BiCu2SbS4 (Pmc21) by HSE06 => calculated band gap Eg 1.4 eV